Computed values

1. Pb2NiWO6 (Fm-3m): WC largest spin moment on one atom 1.601 μB
2. MnPS3 (C2/m), sheet, 2 layers: DFT-LDA (remark: not the ground state) largest spin moment on one atom 4.181 μB
3. NiPS3 (C2/m), sheet, 1 layer: PBE+D3(BJ) (remark: not the ground state) largest spin moment on one atom 1.240 μB
4. BrClTi (100) surface (P4/nmm), 11.5 Å thick film: TPSS largest spin moment on one atom 1.731 μB
5. AlO3V (R-3): AM05 largest spin moment on one atom 1.806 μB
6. Ba2CuO3, (001) film, about 13 Å thick (on the ordered crystal's own axes), with Sr for the outermost Ba: DFT (PBEsol) largest spin moment on one atom 0.058 μB
7. BrINi (R3m), neutral I antisite on the Br site (I_Br), cell size N_atoms = 24: rev-vdW-DF2 largest spin moment on one atom 1.231 μB
8. tetragonal scheelite BiO4V, Cl substitutional on O (Cl_O), 3.12% Cl substitution: DFT (r2SCAN) (remark: doubtful: differences from other cells or methods may come from unequal k-meshes, smearings or other settings) largest spin moment on one atom 0.688 μB
9. ordered Hf0.25Zr0.75O2 (Pmm2), vanadium substitutional on Zr (site 2 of 2), site fraction 1/12: DFT (PBE) (remark: doubtful) largest spin moment on one atom 0.731 μB
10. trigonal LiNbO3, Mo substitutional on Nb (Mo_Nb), site fraction 1/8: DFT (PBEsol) (remark: doubtful) largest spin moment on one atom 0.608 μB
11. Au2NiPd2Pt3 (Fmm2): DFT (PBE) largest spin moment on one atom 0.834 μB
12. CaGa4O7 (C2/c), neutral Ga-site vacancy (V_Ga) (site 1 of 2), cell size N_atoms = 24: DFT (PBE) largest spin moment on one atom 0.630 μB